Simulation summary

According to DFT-r2SCAN, orthorhombic Ag5 La6 Pt1 (Cmmm, No. 65) has a shear modulus of 15 GPa and a Young's modulus of 43 GPa.
According to DFT-r2SCAN, monoclinic As3 Cd2 Ge2 P1 (C2, No. 5) has a shear modulus of 33 GPa and a Young's modulus of 84 GPa.
According to r2SCAN+rVV10, sederholmite (nickel(II) selenide) has a shear modulus of 44 GPa and a Young's modulus of 115 GPa.
At the DFT-r2SCAN level, monoclinic Fe5 Ni7 (C2/m, No. 12) shows a shear modulus of 67 GPa and a Young's modulus of 181 GPa.